Simulation summary

[DFT-r2SCAN] CaPtAs (calcium platinum arsenide) in I41md, No. 109: mean Bader atomic volume of calcium = 13.6 Å3, mean Bader atomic volume of platinum = 27.2 Å3, mean Bader atomic volume of arsenic = 23.5 Å3